Computed values

Q: What does PET-OMat-S (machine-learned potential) give for In6GaAlN8 [P3m1] (biaxial ε_∥ = -1.2%, (0001) plane)?
A: The atomic volume is 14.5 Å3/atom.

Q: What does LDA give for Sr8AuN4 [R-3m]?
A: The density of states N(E) averaged over approximately E_F ± 0.4 eV is 0.247 states/eV per atom.

Task: estimate the PET-OMat-S (machine-learned potential) result for Zr5Al2C2N [R-3m].
Answer: atomic volume 16.3 Å3/atom

Q: What does LAK give for Cs4Ca4AsPSb2 [Aem2] (under 4.5 GPa)?
A: The theoretical band gap is 1.86 eV.